Simulation summary

When a Sn atom occupying a Ge lattice site (site 2 of 5) in Ge5Si (P21) (1 in every 20 substituted) is calculated with r²SCAN, the theoretical occupied-unoccupied gap is 0.194 eV.
We ran HSE on AuAg5Te8 (I-4) and found that its theoretical occupied-unoccupied gap is 0.085 eV.
When a Hg atom occupying a Cu lattice site in anti-ReO3 Cu3N (1 in every 24 substituted) is calculated with GGA-PBEsol, the theoretical occupied-unoccupied gap is 0.000 eV.
When a Zr atom occupying an Y lattice site in YCu2BiO2Se2 (P4mm) (1 in every 4 substituted) is calculated with DD-PBE0, the theoretical occupied-unoccupied gap is 0.000 eV.
When Sb2AsS2 (C2/m) is calculated with LDA, the theoretical occupied-unoccupied gap is 0.089 eV.
When an In atom occupying a Te lattice site (3-fold site) in β-As2Te3 (1 in every 21 substituted) is calculated with optB88-vdW, the theoretical occupied-unoccupied gap is 0.000 eV.
We ran r2SCAN+D4 on a neutral In-on-As antisite (site 3 of 6) in In6GaNAs6 (Cm) (42-atom cell) and found that its theoretical occupied-unoccupied gap is 0.000 eV.
We ran r²SCAN on a neutral P vacancy in Cd2Sn2PSb3 (C2) (32-atom cell) and found that its theoretical occupied-unoccupied gap is 0.000 eV.
When Pb3SnSSe3 (Amm2) is calculated with HISS+SOC, the theoretical occupied-unoccupied gap is 0.035 eV.
When the neutral P vacancy (site 2 of 6) in In8P6AsSb (Pm) (32-atom supercell) is calculated with r2SCAN+D3(BJ), the theoretical occupied-unoccupied gap is 0.000 eV.
We ran vdW-DF-cx on TiS2 (I41/amd) and found that its theoretical occupied-unoccupied gap is 0.000 eV.
When a Si atom occupying a Zn lattice site in stannite Cu2ZnGeSe4 (1 in every 4 substituted) is calculated with LDA, the theoretical occupied-unoccupied gap is 0.000 eV.
When a N atom occupying an O lattice site (site 1 of 3) in LaMoO4F (C2/m) (1 in every 16 substituted) is calculated with PBEsol0, the theoretical occupied-unoccupied gap is 3.003 eV, the net μ_spin per cell is 1 μ_B and the maximum site-projected spin moment is 0.572 μ_B.
We ran LDA on a neutral Ga vacancy (site 5 of 8) in Ga4P3As (R3m) (48-atom cell) and found that its theoretical occupied-unoccupied gap is 0.000 eV.
When Ga7AlN6P2 (Cm) is calculated with MS0, the theoretical occupied-unoccupied gap is 0.150 eV.
We ran DD-RSH-CAM on Cu substituting for Mg in Mg2SnGeN4 (Pmn21) (1 in 8) and found that its theoretical occupied-unoccupied gap is 3.216 eV, its net μ_spin per cell is 1 μ_B and its maximum site-projected spin moment is 0.880 μ_B.
When YCd2BiO6 (R3) is calculated with DD-r2SCANH, the theoretical occupied-unoccupied gap is 3.300 eV.
When Ga6Ge5 (R-3c) is calculated with HSE, the theoretical occupied-unoccupied gap is 0.131 eV.
When Pb substituting for Si (site 5 of 7) in Sn4Ge5Si7 (P3m1) (1 in 21) is calculated with r²SCAN, the theoretical occupied-unoccupied gap is 0.000 eV.
When an Ir atom occupying a Si lattice site in orthorhombic MgSiN2 (Pna21) (1 in every 8 substituted) is calculated with TM, the theoretical occupied-unoccupied gap is 0.414 eV.
We ran r2SCAN+SOC on ordered Ga0.5Al0.5Sb (Pca21) and found that its theoretical occupied-unoccupied gap is 0.000 eV.
When Rb2PdCl3I (Amm2) is calculated with HSE, the theoretical occupied-unoccupied gap is 2.270 eV.
When a neutral Sn interstitial in SnSi13 (Imm2) (28-atom supercell) is calculated with MVS, the theoretical occupied-unoccupied gap is 0.000 eV.
We ran r²SCAN on Zr substituting for Sc (site 3 of 3) in Sc3In2Al3N8 (R3m) (16.7% Zr) and found that its theoretical occupied-unoccupied gap is 0.000 eV.